With r2SCAN, we obtain for an isolated sheet of HfSn<sub>2</sub>S<sub>6</sub> in C2/m, monoclinic (1 layer) an electron affinity of 5.56 eV.